DFT results

[rev-vdW-DF2] C2H5* fragmentation step giving CH3* + CH2* on an Ru(0001) slab (remark: not checked against measurements): reaction energy (each species adsorbed separately) = -0.36 eV
[rev-vdW-DF2] CH3C(O)2CHC(CH3)O* fragmentation step giving CH3C(CH)O* + CH3C(O)O* on an Mo(321) slab (remark: not checked against measurements): reaction energy (each species adsorbed separately) = -0.50 eV
[HSE06-D3(BJ)//r²SCAN+rVV10] a-SiO2 with an OH site density of 4.1 sites/nm², reaction [C5H15N2Si]* + Ru(tmm)(CO)3 → [C5H15N2Si]Ru(tmm)(CO)2* + CO (Ru(tmm)(CO)3 = tricarbonyl(trimethylenemethane)ruthenium) at a full inhibitor layer of tris(dimethylamino)(methyl)silane (bound by SiMe(NMe2)3 + H* → SiC5H15N2* + C2H7N; 1.4 per nm²), lateral cell area: 1.45 nm² (remark: not checked against measurements; one patch of a glass that a learned potential made; the slab has a lower form): reaction energy (from the separated reactants to the adsorbed products) = 0.61 eV, reaction energy (from the separated reactants to the separated products) = 0.85 eV